When Co at infinite dilution in TiAlN₂ in #123 is calculated with r2SCAN (remark: it replaces Al; with a chemical potential of -2.23 eV for the replaced atom), the solution energy relative to the elemental solute is -1.40 eV.
When a missing Mg atom in ZnMg₄Se₅ in #160 (Wyckoff site 3a, (x, y, z) = (0, 0, 0.4), atomic chemical potentials minimizing the defect formation energy) is calculated with r²SCAN+rVV10 with HSE06 band edges, the defect formation energy of the +2 charge state for EF at the valence band edge is 1.29 eV, the defect formation energy of the -1 charge state for EF at the valence band edge is 3.20 eV and the defect formation energy of the -2 charge state for EF at the valence band edge is 5.03 eV.
We ran r2SCAN on the (01-12) surface of La2Ni3Ru in R-3m (ending in half a plane of La over 2 Ni) and found that its work function φ is 3.00 eV.
We ran r²SCAN with HSE06 band edges on a missing Cu atom in tetragonal chalcocite (copper(I) sulfide) and found that its (1−/0) defect level above the top of the valence band is 0.07 eV and its (1−/0) defect level below the bottom of the conduction band is 1.66 eV.
When a H interstitial defect in AlGaInSb₃ in #44 is calculated with r²SCAN+rVV10 with HSE06 band edges, the (1−/1+) defect level above the top of the valence band is 0.41 eV and the (1−/1+) defect level below the bottom of the conduction band is 0.53 eV.
When the (110) face of calcium metaniobate in #60 (terminated by O over O and Nb, from the bulk band edges) is calculated with HSE06, the electron affinity χ is 3.21 eV.
We ran r²SCAN with HSE06 band edges on a N interstitial defect in 4H-silicon carbide and found that its (1+/2+) defect level above the top of the valence band is 0.30 eV, its (1+/2+) defect level below the bottom of the conduction band is 2.85 eV, its (0/1+) defect level above the top of the valence band is 1.01 eV, its (0/1+) defect level below the bottom of the conduction band is 2.13 eV, its (1−/0) defect level above the top of the valence band is 2.24 eV and its (1−/0) defect level below the bottom of the conduction band is 0.90 eV.
We ran HSE06 on Al at the Sn position in Sn₂Cd₂SbP₃ in #5 and found that its (1−/0) defect level above the top of the valence band is 0.03 eV and its (1−/0) defect level below the bottom of the conduction band is 0.78 eV.